| Formula | System | Functional | Remark | Result |
|---|---|---|---|---|
| non-crystalline In–Ga–Zn oxide with [In]:[Ga]:[Zn] = 2:1:3 | O atom (bonded to 2 In and 2 Zn; 2.60 Å from the defect) at interstitial H (charge +1; as a hydroxyl; nearest metals Zn at 2.4 Å, Zn at 2.4 Å, In at 2.5 Å, In at 2.6 Å and In at 2.7 Å) | LAK on r2SCAN geometries | such values missed their lab check; a learned potential made the glass | NQCC C_Q for ¹⁷O -1.95 MHz |
| non-crystalline In–Ga–Zn oxide with [In]:[Ga]:[Zn] = 3:2:1 | O atom (bonded to 1 In, 1 Ga and 2 Zn; to 1 Ga and 2 Zn without the defect; 3.84 Å from the defect) at interstitial H (charge +1; as a hydroxyl; nearest metals Ga at 2.4 Å, Zn at 2.4 Å, Zn at 2.6 Å, In at 2.6 Å and In at 2.7 Å) | LAK on r2SCAN geometries | such values missed their lab check; a learned potential made the glass | NQCC C_Q for ¹⁷O -3.66 MHz |
| amorphous Ga-Zn oxide (Ga:Zn = 1:2) | O atom (bonded to 1 Ga and 3 Zn at 1.90 to 2.10 Å), defect-free, quenched sample 6 | HSE06 on r2SCAN geometries | such values missed their lab check; a learned potential made the glass | NQCC C_Q for ¹⁷O -2.97 MHz |
| a-Ga-Zn-O (cation ratio Ga:Zn = 1:5) | O atom (bonded to 1 Ga and 2 Zn; 2.74 Å from the defect) at an O vacancy holding one H (charge -1; as H on metal; the missing O was bonded to 4 Zn; nearest metals Zn at 1.6 Å, Zn at 1.8 Å, Zn at 2.1 Å, Zn at 2.3 Å and Zn at 3.1 Å) | r²SCAN | such values missed their lab check; a learned potential made the glass; it may ionize in a larger cell; metals trap two of the electrons, and in HSE06 such forms are almost never as stable as charge +1 | NQCC C_Q for ¹⁷O 4.88 MHz; quadrupolar asymmetry 0.55 |
| non-crystalline In–Ga–Zn oxide with [In]:[Ga]:[Zn] = 5:1:3 | O atom (bonded to 2 In and 1 Zn at 1.96 to 2.09 Å), undefected host, quenched structure no. 6 | HSE06 on r2SCAN geometries | such values missed their lab check; a learned potential made the glass | NQCC C_Q for ¹⁷O 4.38 MHz |
| non-crystalline In–Ga–Zn oxide with [In]:[Ga]:[Zn] = 2:3:1 | O atom (bonded to 1 In and 2 Ga; 3.34 Å from the defect) at interstitial H (charge +1; as a hydroxyl; nearest metals Ga at 2.4 Å, Ga at 2.7 Å, Ga at 2.7 Å, Ga at 3.4 Å and In at 3.5 Å) | HSE06 on r2SCAN geometries | such values missed their lab check; a learned potential made the glass | NQCC C_Q for ¹⁷O 6.15 MHz |
| a-In-Zn-O (cation ratio In:Zn = 2:1) | O atom (bonded to 1 In and 3 Zn; 3.10 Å from the defect) at an O vacancy holding one H (charge -1; as H on metal; the missing O was bonded to 2 In and 2 Zn; nearest metals Zn at 1.8 Å, In at 1.8 Å, Zn at 2.3 Å, In at 2.3 Å and Zn at 3.3 Å) | HSE06 on r2SCAN geometries | such values missed their lab check; a learned potential made the glass; the structure isn't a minimum in HSE06; it may ionize in a larger cell; metals trap two of the electrons, and in HSE06 such forms are almost never as stable as charge +1; the sign means little, as η is near 1 | NQCC C_Q for ¹⁷O -2.35 MHz |
| a-In-Zn-O (cation ratio In:Zn = 5:1) | O atom (bonded to 3 In; 3.23 Å from the defect) at an O vacancy holding two H (charge 0; as two H on metals; the missing O was bonded to 3 In; nearest metals In at 1.8 Å, In at 2.2 Å, In at 2.3 Å, In at 3.1 Å and In at 3.3 Å) | r²SCAN | such values missed their lab check; a learned potential made the glass; includes a lasting rearrangement of the glass | NQCC C_Q for ¹⁷O 3.09 MHz; quadrupolar asymmetry 0.77 |
| non-crystalline In–Ga–Zn oxide with [In]:[Ga]:[Zn] = 1:3:6 | O atom (bonded to 1 In and 3 Zn at 1.90 to 2.07 Å), undefected host, quenched structure no. 7 | r²SCAN | such values missed their lab check; a learned potential made the glass | NQCC C_Q for ¹⁷O -1.28 MHz; quadrupolar asymmetry 0.87 |
| amorphous In-Ga oxide (In:Ga = 3:1) | O atom (bonded to 4 In; 2.47 Å from the defect) at an O vacancy with one H 2.3 Å away (charge -1; as H on metal; the missing O was bonded to 3 In; the metals nearest to the vacant site are In at 1.3 Å, In at 2.0 Å, In at 2.5 Å, In at 3.7 Å and In at 3.8 Å) | r²SCAN | such values missed their lab check; a learned potential made the glass; the structure isn't a minimum in HSE06; it may ionize in a larger cell; metals trap two of the electrons, and in HSE06 such forms are almost never as stable as charge +1 | NQCC C_Q for ¹⁷O 2.53 MHz; quadrupolar asymmetry 0.42 |
| non-crystalline In–Ga–Zn oxide with [In]:[Ga]:[Zn] = 1:2:1 | O atom (bonded to 1 In, 1 Ga and 1 Zn; 3.66 Å from the defect) at interstitial H (charge -1; as a hydroxyl; nearest metals Ga at 2.4 Å, Zn at 2.6 Å, In at 3.0 Å, Ga at 3.1 Å and Ga at 3.5 Å) | r²SCAN | such values missed their lab check; a learned potential made the glass; it may ionize in a larger cell; metals trap two of the electrons, and in HSE06 such forms are almost never as stable as charge +1 | NQCC C_Q for ¹⁷O 4.72 MHz; quadrupolar asymmetry 0.75 |
| a-Ga-Zn-O (cation ratio Ga:Zn = 1:1) | O atom (bonded to 2 Ga and 1 Zn; 3.55 Å from the defect) at an O vacancy holding one H (charge +1; as H on metal; the missing O was bonded to 1 Ga and 2 Zn; nearest metals Zn at 1.6 Å, Zn at 1.9 Å, Ga at 2.8 Å, Ga at 3.2 Å and Ga at 3.4 Å) | LAK on r2SCAN geometries | such values missed their lab check; a learned potential made the glass; includes a lasting rearrangement of the glass | NQCC C_Q for ¹⁷O 5.76 MHz |
| a-In-Zn-O (cation ratio In:Zn = 1:5) | O atom (bonded to 1 In and 3 Zn at 1.93 to 2.23 Å), undefected host, quenched structure no. 4 | r²SCAN | such values missed their lab check; a learned potential made the glass; the sign means little, as η is near 1 | NQCC C_Q for ¹⁷O -2.42 MHz; quadrupolar asymmetry 0.98 |
| a-In-Ga-O (cation ratio In:Ga = 1:1) | O atom (bonded to 3 In; 2.88 Å from the defect) at an O vacancy holding one H (charge -1; as H on metal; the missing O was bonded to 2 In and 2 Ga; nearest metals Ga at 2.3 Å, In at 2.3 Å, Ga at 2.5 Å, In at 2.7 Å and Ga at 2.8 Å) | LAK on r2SCAN geometries | such values missed their lab check; a learned potential made the glass; it may ionize in a larger cell; metals trap two of the electrons, and in HSE06 such forms are almost never as stable as charge +1 | NQCC C_Q for ¹⁷O 4.44 MHz |
| InGaZnO4 (amorphous, low density, 5.24 g/cm³) | O atom (bonded to 3 In; 3.30 Å from the defect) at an O vacancy with one H 2.5 Å away (charge -1; as H on metal; the missing O was bonded to 1 In and 2 Zn; the metals nearest to the vacant site are Zn at 1.2 Å, In at 1.9 Å, Zn at 2.8 Å, Ga at 3.1 Å and Ga at 3.4 Å) | LAK on r2SCAN geometries | such values missed their lab check; a learned potential made the glass; metals trap two of the electrons, and in HSE06 such forms are almost never as stable as charge +1 | NQCC C_Q for ¹⁷O 4.40 MHz |
| amorphous In-Ga-Zn oxide (In:Ga:Zn = 1:4:1) | O atom (bonded to 3 Ga and 1 Zn; 3.47 Å from the defect) at an O vacancy (charge 0; the missing O was bonded to 1 In, 1 Ga and 2 Zn; nearest metals Zn at 1.7 Å, In at 1.7 Å, Zn at 1.8 Å, Ga at 2.4 Å and Ga at 3.6 Å) | r²SCAN | such values missed their lab check; a learned potential made the glass | NQCC C_Q for ¹⁷O -3.01 MHz; quadrupolar asymmetry 0.51 |